DFT results

crystal & symmetry & functional & colour CIELAB (L*) & colour CIELAB (a*) & colour CIELAB (b*) & colour CIELAB (C*) \\
\hline
Hf2Pd9Ag & P4/mmm & DFT (r2SCAN) & 82 & -6 & -2 & 6 \\
intermetallic SrCa$_2$Ir & Cmcm, no. 63 & DFT (r2SCAN) & 76 & 1 & 4 & 4 \\